Calculated properties

crystal & space group & measured & functional & calculated band gap [eV] \\
\hline
chalcostibite CuSbS2 & Pnma & band gap = 1.5 eV (approximate) & DFT (PBE) & 0.8 \\
Cd$_{3}$Ag$_{5}$Zn$_{8}$ & Pm$\bar{3}$m & - & vdW-DF2 & 0.0 \\